GaAlB2P4 (space group Amm2, orthorhombic) / rSCAN (remark: doubtful: it includes the strain energy of another functional's geometry) / heat of formation: -0.30 eV/atom